Q: What does DFT-r2SCAN give for erbium incorporated on the boron sublattice in c-BN?
A: The number of unpaired electrons outside 4f shells in charge state +1 is 1 and the number of unpaired electrons outside 4f shells in charge state 0 is 0.0.